DFT results

| formula | space group | system | functional | remark | result |
|---|---|---|---|---|---|
| ZrSiTe | P4/nmm | relaxed using the r2SCAN functional | r²SCAN with spin–orbit coupling | without dispersion, so weakly bound layers or chains may lie too far apart | resistivity–mean free path product for transport along a, constant-λ approximation 20.8 ×10⁻¹⁶ Ω m²; (ρ₀λ)_c, constant mean free path 187 ×10⁻¹⁶ Ω m²; resistivity-mean free path product ρλ in the constant-λ approximation (from the orientationally averaged conductivity) 29.6 ×10⁻¹⁶ Ω m² |
| β-phase Si3N4(0001) with surface group densities of 6.0 nm⁻² (NH2) and 6.0 nm⁻² (NH) | - | reaction N-H* + W(NtBu)2(NMe2)2 → N-W(NtBu)2(NMe2)* + HNMe2 (first ligand exchange), in-plane supercell area 1.50 nm² | transition-state theory on ωB97M-V//r²SCAN+rVV10 | r2SCAN+rVV10 missed its lab check on barriers | log10 of the rate constant in s⁻¹ from the adsorbed state at 100 °C 0.5; log10 of the rate constant in s⁻¹ from the adsorbed state at 200 °C 3.0; log10 of the rate constant in s⁻¹ from the adsorbed state at 300 °C 4.7; log10 of the rate constant in s⁻¹ from the adsorbed state at 400 °C 5.8 |
| hydroxylated monoclinic HfO2(-111), with 2.3 terminal OH and 2.3 bridging OH per nm² | - | reaction O-H* + Si(nPr)Cl3 → O-Si(nPr)Cl2* + HCl (first ligand exchange), 1.31 nm² cell | rev-vdW-DF2//r²SCAN+rVV10 | r2SCAN+rVV10 missed its lab check on barriers; a lower path may exist | activation energy from the start of the reaction path 0.42 eV; transition-state energy relative to the separated reactants 0.15 eV; barrier for the back reaction out of an intermediate 1.75 eV; overall activation energy, largest rise from any state to a later one, with desorption included 0.75 eV |
| solid Ni(C10H20N3S2)2 (C10H20N3S2 has SMILES CCN(CC)C(=S)N=C([S-])N(CC)CC) | - | molecular solid, P-1, 2 f.u. per primitive cell | rev-vdW-DF2 | this method missed its lab check on differences between like compounds; melting and decomposition are ignored; this method overstates metal-organics' vapor pressures, on average over tenfold; a very soft mode may overstate the entropy and pressure; this functional's sublimation energies depend on the pseudopotentials | decadic logarithm of the saturation pressure p_sat in Pa at 25 °C -16.8; decadic logarithm of the saturation pressure p_sat in Pa at 275 °C 0.5; decadic logarithm of the saturation pressure p_sat in Pa at 325 °C 2.2; decadic logarithm of the saturation pressure p_sat in Pa at 375 °C 3.6; T_sub(P_vap = 1 Torr) 596 K |
| Σ5 (310)[001] symmetric tilt grain boundary in diamond-cubic C | - | - | HSE06 | not checked against measurements | work of separation of the interface 9.29 J m⁻² |
| aqueous-phase complex formation equilibrium [In(H2O)6]³⁺ + HS⁻ ⇄ [In(HS)(H2O)5]²⁺ + H2O | - | ligand, in any protonation state: sulfide | LC-ωPBE-D3(BJ)/SMD//B3LYP-D4 with no outer waters | the same calculation in ωB97M-V/SMD missed its lab check; the method's mean absolute error on like measurements is 8.8 log units | log K for binding at 25 °C 22.2 |
| alpha-quartz SiO2 | - | Hg-on-Si substitution, most stable geometry for each charge state | HSE06 | a doubtful state; the supercell may bias an open shell's anisotropy; depends on the cell's size; not checked against measurements | ε(0/-1) − E_VBM at ΔV/V = -1.5% (hydrostatic) 3.126 eV; ε(0/-1) − E_VBM at ΔV/V = +1.5% (hydrostatic) 3.244 eV; (0/-1) charge transition level above the VBM at -2% biaxial strain in the (001) plane 2.983 eV; ε(0/-1) − E_VBM for the lowest-energy orientation under [100] uniaxial stress at -1% strain 3.181 eV; ε(0/-1) − E_VBM for the lowest-energy orientation under [100] uniaxial stress at +1% strain 3.251 eV |
| clean Ru(0001) surface | - | reaction Ru(dmbd)(CO)3 → Ru(dmbd)(CO)3* (between the inhibitors; Ru(dmbd)(CO)3 = tricarbonyl(2,3-dimethylbutadiene)ruthenium) at a full inhibitor layer of pyridine (bound by pyridine → pyridine*; 2.5 per nm²), A = 1.57 nm², P = 10 Pa | transition-state theory on rev-vdW-DF2//r²SCAN+rVV10 | not checked against measurements; from a constrained structure, not a true saddle; the inhibitors move aside, over an unknown barrier; the top may be a constrained point on the way into the layer; with estimated vibrations | log10 of the rate constant from the adsorbed state in s⁻¹ at 250 °C -5.7 |
| gas-phase decomposition of the GeCl(NH2)3⁻ anion to NH2⁻ and neutral GeCl(NH2)2 | - | - | ωB97M-V//ωB97X-D3(BJ) | not checked against measurements | energy change on dissociation at 0 K 3.10 eV |
| TiSi2 | Cmcm | migration of the O interstitial | PBEsol on rescaled r²SCAN geometries | not checked against measurements; reaching this path from the most stable site may cost more | diffusion barrier along [001] without ZPE correction 0.67 eV; diffusion barrier along [001] with r2SCAN zero-point correction 0.64 eV |
| a-InGaZnO (In:Ga:Zn = 3:1:1) | - | In atom (bonded to 5 O at 2.07 to 2.26 Å), undefected host, quenched structure no. 4 | LAK on r²SCAN geometries | such values missed their lab check, which had only other elements; a learned potential made the glass | ¹¹⁵In quadrupolar coupling constant C_Q -144 MHz |
| Ta | Im-3m | free-standing 0.79 nm diameter [100] nanowire, 9-atom repeat unit, axial transport at 300 K | PBEsol on rescaled r²SCAN geometries | not checked against measurements; functionals differ widely on its moments; its moments gain little, and may vanish with more k-points | ballistic conductance at E − E_F = -0.2 eV 10.9 G₀; ballistic conductance at E − E_F = -0.1 eV 13.1 G₀; ballistic conductance at E − E_F = +0.1 eV 9.86 G₀; ballistic conductance at E − E_F = +0.2 eV 8.75 G₀ |
| Ar–Sc pair (neutral atoms, isolated) | - | lowest-energy electronic solution found, vs. two non-interacting atoms | scalar-relativistic ωB97M-V | not checked against measurements | interatomic potential at 1.1 Å 62.73 eV; interatomic potential at 1.2 Å 43.91 eV; interatomic potential at 1.3 Å 31.00 eV; interatomic potential at 1.4 Å 21.93 eV; interatomic potential at 1.5 Å 15.44 eV; interatomic potential at 1.6 Å 10.80 eV |
| the gas-phase reaction Cu(Me-amd)2 → Cu(Me-amd) + Me-amd | - | Me-amd: N,N'-dimethylacetamidinato | ωB97M(2)//PBE0-D3(BJ) | not checked against measurements | BDE at 298 K 257.8 kJ mol⁻¹ |
| polar orthorhombic (Pca21) Hf0.5Zr0.5O2 with Y on 6.25% of the cation sites and compensating vacancies on 1.56% of the O sites | - | clamped to the polar phase's (111) plane at +3% biaxial strain, in its own lowest orientation, one quasi-random Hf15Zr15Y2O63 cell | HSE06 on r²SCAN+rVV10 geometries | not checked against measurements | energy of the highest filled state with respect to the polar Pca2_1 film's, with the anions as the alignment reference 0.00 eV; conduction band edge relative to that of the polar Pca21 film, with levels aligned at the anions 0.00 eV |
| gaseous RuMe⁻ | - | triplet, anion of: methylruthenium | ωB97X-D3(BJ) | - | d(Ru–C) 2.032 Å |